DFT results

formula, symmetry, method, result
AlY3, #194, PBEsol, resistivity at 300 K of a square wire 8 nm wide 111.4 μΩ cm
Ba2LuNbO6, Fm-3m, r²SCAN, "highest vibration at Γ, without the longitudinal shift 803 cm⁻¹; strongest Raman line between 120 and 400 cm⁻¹ 382 cm⁻¹; scattering efficiency of the strongest Raman line between 120 and 400 cm⁻¹ 54.1 10⁻⁹ per cm and steradian; scattering efficiency of all the Raman lines between 120 and 400 cm⁻¹, longitudinal ones aside 54.1 10⁻⁹ per cm and steradian; share of the strongest Raman line between 120 and 400 cm⁻¹ in the spectrum's area 16 %"
ThAs, Fm-3m, "PBEsol, quasi-harmonic to first order", mean linear thermal expansion from 300 to 1000 K by PBEsol 7.1 10⁻⁶/K; mean linear thermal expansion at 300 K by PBEsol 6.8 10⁻⁶/K; mean Grüneisen parameter at 300 K by PBEsol 1.42; thermal pressure coefficient at 300 K by PBEsol 2.19 MPa/K
BrOY, #12, r2SCAN+D4, mean electron mass 2.02 electron masses